transition state for the gas-phase protolysis reaction SiHClI2 + HI → SiHI3 + HCl, singlet path | ωB97X-D3(BJ) | Si-Cl distance (breaking bond) 2.35 Å | Si-Cl Mayer bond order (breaking bond) 0.65 | H-I distance (breaking bond) 2.13 Å | H-I Mayer bond order (breaking bond) 0.27 | Si-I distance (forming bond) 2.73 Å | Si-I Mayer bond order (forming bond) 0.73